Calculated properties

[r²SCAN] NO₂SrTa (I4cm, No. 108), neutral v_N, simulation box of 40 atoms: max. atomic spin moment ms = 0.026 Bohr magnetons
[HSE12s] CrLaOSe₂ (C2/m, No. 12): max. atomic spin moment ms = 3.132 Bohr magnetons
[HSE06] AgCsSe₃U (110) surface (Cmcm, No. 63), slab thickness = 4.0 Å: max. atomic spin moment ms = 2.029 Bohr magnetons
[HSE06+D3(BJ)] HfS₆VZr (Cm, No. 8), 2D slab, 1 monolayer: max. atomic spin moment ms = 1.071 Bohr magnetons
[optPBE-vdW] F₆Ni₂Sr (112̄0) surface (P3̄1m, No. 162), slab thickness = 10.4 Å: max. atomic spin moment ms = 1.684 Bohr magnetons
[r²SCAN] CsGdS₂ (P6₃/mmc, No. 194): max. atomic spin moment ms = 7.004 Bohr magnetons
[r²SCAN+rVV10] GeLi₂O₅V (P4/nmm, No. 129): max. atomic spin moment ms = 0.775 Bohr magnetons
[rVV10+SOC] gadolinium tritelluride (Cmcm, No. 63), 2D slab, 2-layer slab: max. atomic spin moment ms = 6.708 Bohr magnetons, max. abs. orbital moment on a single atom = 0.102 Bohr magnetons
[PBEsol] monoclinic WO3 (P21/c), Ga substituting for W (site 1 of 2), 1 in 8: max. atomic spin moment ms = 0.621 Bohr magnetons
[r²SCAN] Pb₃SSeTe (P3m1, No. 156), neutral Pb_Te (site 1 of 2), simulation box of 36 atoms (remark: doubtful: differences from other cells or methods may come from unequal k-meshes, smearings or other settings): max. atomic spin moment ms = 0.588 Bohr magnetons
[r²SCAN] MnIr4 (I4/m), (001) surface, 3.8 Å film (remark: not the ground state): max. atomic spin moment ms = 4.351 Bohr magnetons
[r²SCAN+rVV10] MnPt2Se6 (C2/m), sheet, 1 layer: max. atomic spin moment ms = 3.348 Bohr magnetons